DFT results

Q: What does DFT-LDA give for the (110) surface of YCuP (I41md) (6.9 Å film)?
A: The electronic DOS in a window of about ±0.2 eV centered on the Fermi energy is 0.471 states/eV per atom.

Task: estimate the PET-OMat-S (machine-learned potential) result for a neutral missing gold atom (V$_\text{Au}$) in Au$_3$InSnBi (R3) (24-atom supercell, elemental reference states).
Answer: E$_{f}$ 0.36 eV